{"compound": "Mg3Zn2Sn(110)", "space_group": "P4/mmm", "system": "t_film = 11.7 Å", "method": "HSE06", "electron work function [eV]": 3.96}
{"compound": "MgZn2S2Te(100)", "space_group": "Imm2", "system": "t_film = 8.0 Å", "method": "HISS", "calculated smallest valence-to-conduction band gap at the same k-point [eV]": 3.034}
{"compound": "Nb6CN5", "space_group": "P-6m2", "system": "Sn substituting for Nb (site 1 of 3), 1 in 24", "method": "r2SCAN", "unit-cell parameter a [Å]": 2.976, "c [Å]": 17.31, "average bond length at the dopant site (6 nearest neighbors) [Å]": 2.390, "change in cell volume per atom [%]": 0.945}
{"compound": "Li4CuBr5", "space_group": "R3m", "system": "Se substituting for Br (SeBr) (site 3 of 5), sublattice concentration 1/15", "method": "BLYP", "calculated largest eigenvalue gap in the neighborhood of the Fermi level [eV]": 2.566, "calculated HOMO-LUMO energy gap ΔEHL [eV]": 0.000}